formula	space group	system	theory	remark	A_iso(¹³⁹La) [MHz]	anisotropic HF constant b of ¹³⁹La (defined by A∥ = a + 2b) [MHz]
hexagonal La2O3	P-3m1, trigonal	vacant O site paired with F replacing O, charge -2, spin 3/2, on the O site with 6 La at a mean 2.73 Å and the O site with 4 La at a mean 2.39 Å, about Cs symmetry, nucleus: La with 5 O at 2.35 to 3.02 Å and 1 F at 2.91 Å, with the most spin, mean of 2 alike	DD-PBE0 on HSE06 geometries	hardly checked against measurements for such a metal; the ground state is unsure; the orbital term is left out, and may be large; the isotropic part lacks core polarization	44.4	2.77